{"compound": "rhombohedral AsCdISr", "space_group": "R3̄m", "method": "r2SCAN+D3(BJ)", "heat of formation [eV/atom]": -1.3}
{"compound": "trigonal Cu₃Ni₂Pt", "space_group": "P3m1", "method": "optPBE-vdW", "remark": "doubtful: it includes the strain energy of another functional's geometry", "heat of formation [eV/atom]": 0.0}
{"compound": "orthorhombic FeMn₂Ni₄Pt", "space_group": "Cmmm", "method": "MACE-MPA-0 (machine-learned potential)", "remark": "doubtful: it relaxed to a cell whose proportions differ from the given one's by over 8%", "heat of formation [eV/atom]": -0.1}
{"compound": "hexagonal AlHg₃Sr₂", "space_group": "P6̄m2", "method": "DFT-r2SCAN", "heat of formation [eV/atom]": -0.5}
{"compound": "orthorhombic Mo₄NbW", "space_group": "Cmm2", "method": "DFT-HSE06", "remark": "doubtful: it includes the strain energy of another functional's geometry", "heat of formation [eV/atom]": 0.0}
{"compound": "tetragonal Br₂ORb₄", "space_group": "I4/mmm", "method": "DFT-r2SCAN", "heat of formation [eV/atom]": -1.7}
{"compound": "orthorhombic CdHgMgS₃", "space_group": "Imm2", "method": "PET-OMat-S (machine-learned potential)", "heat of formation [eV/atom]": -0.7}
{"compound": "NbMo3N4", "space_group": "P3m1", "method": "DFT-r2SCAN", "heat of formation [eV/atom]": -0.7}
{"compound": "orthorhombic InKS₂", "space_group": "Pna2₁", "method": "WC", "remark": "doubtful: it includes the strain energy of another functional's geometry", "heat of formation [eV/atom]": -1.0}
{"compound": "MgTi3O6", "space_group": "R-3", "method": "DFT-PBEsol", "heat of formation [eV/atom]": -3.0}
{"compound": "tetragonal AgPdZr", "space_group": "I4mm", "method": "rev-vdW-DF2", "remark": "doubtful: it includes the strain energy of another functional's geometry", "heat of formation [eV/atom]": -0.5}
{"compound": "tetragonal AsCd₄ISe₂", "space_group": "I4̄2m", "method": "DFT-r2SCAN", "heat of formation [eV/atom]": -0.6}